* tetragonal Cu2MnSiS4 [I-4, tetragonal]: derived from Berry phases under strain for piezoelectricity (r²SCAN, with HSE06's ε∞) sensor FOM (clamped thin film) 3.1 GV/m